Simulation summary

When C incorporated on the S sublattice (4-fold site) in Nb3S4 in #176 (with 6.25% carbon) is calculated with r2SCAN+SOC, the DOS near E_F (about ±0.4 eV) is 0.326 states/eV per atom.
When a neutral Mg monovacancy (next to 4 Ga and 5 Mg) in Ga2Mg3Ba in #2 (36 atoms/cell) is calculated with r2SCAN, the DOS near E_F (about ±0.4 eV) is 0.489 states/eV per atom.
We ran MS0 on a neutral In-on-Bi antisite defect in BiSnInAu3 in #146 (24 atoms/cell) and found that its DOS near E_F (about ±0.4 eV) is 0.413 states/eV per atom.
We ran r2SCAN on In incorporated on the W sublattice in α-WC (sublattice concentration 1/18) and found that its DOS near E_F (about ±0.4 eV) is 0.207 states/eV per atom.
We ran HSE03 on GaRu2B in #11 and found that its DOS near E_F (about ±0.4 eV) is 0.292 states/eV per atom.
When Cl incorporated on the C sublattice (site 3 of 3) in Nb2Ta4C5 in #12 (with 20% chlorine) is calculated with r2SCAN+SOC, the DOS near E_F (about ±0.4 eV) is 0.415 states/eV per atom.
We ran PBEsol on a neutral Ru-on-Zn antisite in Hf4Ru5Zn in P4/mmm (40-atom cell) and found that its DOS near E_F (about ±0.4 eV) is 0.410 states/eV per atom.
We ran PBEsol on Bi incorporated on the Sc sublattice (14-fold site) in Sc3GeN in #63 (sublattice concentration 1/18) and found that its DOS near E_F (about ±0.4 eV) is 0.672 states/eV per atom.
When a neutral Bi monovacancy in BiZr2O2 in #139 (25 atoms/cell) is calculated with TM, the DOS near E_F (about ±0.4 eV) is 0.436 states/eV per atom.
We ran BEEF-vdW on As incorporated on the Ge sublattice in Rh2BaGe2 in #139 (with 25% arsenic) and found that its DOS near E_F (about ±0.4 eV) is 0.468 states/eV per atom.
When Pd3IrSc2Si4 in #21 is calculated with HSE12s, the DOS near E_F (about ±0.4 eV) is 0.326 states/eV per atom.
We ran r2SCAN on a substitutional Zn atom in Nb (sublattice concentration 1/32) and found that its DOS near E_F (about ±0.4 eV) is 1.292 states/eV per atom.